DFT results

Hf₃CoSi₃ (C2/m) was studied in DFT (r2SCAN), where its absolute value of the spin moment μS at the Co site (SOC included) equals 0.79 μB.